Calculated properties

| Crystal | System | Method | Remark | Number of Bader electrons that the electrode gains from the defect | Shortest distance across the vacancy, Zr-Zr [Å] |
|---|---|---|---|---|---|
| an O vacancy in a stack of orthorhombic Hf0.5Zr0.5O2 between TiN(111) electrodes with 5.6 more O per nm² | 3.8 Å from the electrode's outer plane at interface 2, in the orthorhombic Hf0.5Zr0.5O2, at a site bonded to 1 Hf + 2 Zr, 6.3×10¹³ per cm² | r²SCAN | one site in one model | 0.00 | 3.41 |